Task: estimate the DFT (r2SCAN) result for a Co dopant on a B site in c-BN (neutral charge state, spin magnetic moment 2 μ_B) (remark: rough, as its electronic state depends on the k-points).
Answer: off-center displacement of Co 0.00 angstrom